DFT results

r2SCAN+U run on orthorhombic Ni₅MnO₁₀B₂ (space group Pmc2₁) finished: density of electronic states at εF = 0.19 per eV per atom
r2SCAN run on Na3B6O10Br (space group Pnma) finished: stiffness matrix element C11 = 135 GPa, stiffness matrix element C12 = 14.2 GPa, stiffness matrix element C13 = 11.2 GPa, stiffness matrix element C22 = 119 GPa, stiffness matrix element C23 = 46.5 GPa, stiffness matrix element C33 = 52.5 GPa
r2SCAN+U run on KNa2CoO4 (space group I-42m) finished: Vzz(O) = 8.02 ×10²¹ V/m², (Vxx − Vyy)/Vzz at the O site = 0.56, magnitude of CQ(O) = 4.97 MHz, highest O NQR frequency = 1.41 MHz
r2SCAN run on cubic ZnAl₂Se₄ (zinc aluminum selenide) (space group Fd3̄m) finished: Vzz(Zn) = 0.00 ×10²¹ V/m², Vzz(Al) = -0.17 ×10²¹ V/m², (Vxx − Vyy)/Vzz at the Al site = 0.00, magnitude of CQ(Al) = 0.601 MHz, highest Al NQR frequency = 0.180 MHz, Vzz(Se) = 6.24 ×10²¹ V/m²